Calculated properties

* ZrSc2N3 (Immm): PBE (remark: doubtful: it includes the strain energy of another functional's geometry) energy of mixing from ZrN and ScN in the Fm-3m structure -47.47 meV/atom